GGA-PBEsol predicts that the band of the C-C stretch of CH2 bonded to C and Si (mixed with the C-C stretch of CH3 bonded to C; rock of CH3 bonded to C; one mode per cell) at the reacting site after the step O-H* + Si(nPr)Cl3 → O-Si(nPr)Cl2* + HCl on α-cristobalite SiO₂(101) slab bearing 4.9 single silanols (≡Si-OH) per square nanometer of surface (cell area 1.6 nm²) (remark: the product may have lower forms) has a mean length of the stretching bonds of 1.532 Å.